DFT results

We ran r²SCAN on TiSiGe (Fdd2) and found that its density is 5.518 g/cm³, its mean distance to the nearest neighbour is 2.577 Å, its lattice constant a is 4.910 Å, its lattice constant b is 8.635 Å, its lattice constant c is 8.436 Å and its mean distance from Si to its 10 nearest neighbours is 2.725 Å.
When Sc4Ta2BC3 (P1) is calculated with r²SCAN, the density is 6.517 g/cm³, the mean distance to the nearest neighbour is 2.190 Å, the lattice constant a is 5.641 Å, the lattice constant b is 5.655 Å, the lattice constant c is 5.665 Å and the mean distance from C to its 6 nearest neighbours is 2.281 Å.
When Mg3SnSTe3 (Cm) is calculated with HSE06, the density is 4.915 g/cm³, the mean distance to the nearest neighbour is 2.794 Å, the lattice constant a is 13.87 Å, the lattice constant b is 4.132 Å, the lattice constant c is 7.273 Å and the β of the conventional cell is 100.5 °.
We ran r²SCAN on ZnHg2Te3 (zinc mercury telluride) (Cmc2_1) and found that its density is 7.123 g/cm³, its mean distance to the nearest neighbour is 2.711 Å, its lattice constant a is 13.57 Å, its lattice constant b is 7.845 Å, its lattice constant c is 7.440 Å and its mean distance from Zn to its 4 nearest neighbours is 2.651 Å.